First-principles data

Calculations on CsInCrSe3 (Cmcm) with r2SCAN+rVV10 yield a formation energy per atom of -0.92 eV/atom.